Calculated properties

| Compound | Case | Method | Remark | Result |
|---|---|---|---|---|
| 1L-GeSe in the SnS-type phase | at -2% biaxial strain, in a form with the polar displacement turned along the zigzag axis, on the polar form's lattice | LDA | not checked against measurements | energy relative to the polar phase 9.12 meV per 4-atom cell |
| amorphous Al2O3 with 7.2 OH per nm², carrying the product of Mo(cht)(CO)3 → Mo(cht)(CO)2* + CO | reaction Mo(cht)(CO)2* + H2 → MoH(CO)2(cht·H)*, 1.11 nm² cell | r2SCAN+rVV10 | not checked against measurements; a higher saddle may lie on the way; one patch of a glass that a learned potential made; the slab has a lower form | Ea from the adsorbed state 1.22 eV; transition-state energy relative to the separated reactants 1.08 eV |
| epitaxial Ta film lattice-matched in plane to the bare TiN(100) substrate | coverage of 1 monolayer | r2SCAN+rVV10 | - | WF 4.84 eV; minimum first-layer–substrate N distance 2.06 Å; average Bader charge of the first-layer atoms 0.22 e; absolute Hirshfeld spin moment per atom of the top layer 0.00 μ_B; d-band center of the top layer relative to the Fermi level 0.93 eV |
| amorphous-phase AlOF | ligand transfer F* + AlCl(CH3)2 → Cl* + AlF(CH3)2, which hands Cl to a top Al atom (originally bonded to 4 F and 2 O), surface area of 1.39 nm² per cell | rev-vdW-DF2//r2SCAN+rVV10 | r2SCAN+rVV10 missed its lab check on barriers; a higher saddle may lie on the way; a lower path may exist; one site of one small amorphous model; the barrier may be largely the molecule's release from another site; the starting site has a lower form | intrinsic activation energy (relative to the adsorbed reactant) 1.64 eV; transition-state energy relative to the separated reactants 0.25 eV; reverse activation energy from the adsorbed products 1.80 eV; overall barrier including desorption (largest rise from any state to a later one) 1.80 eV |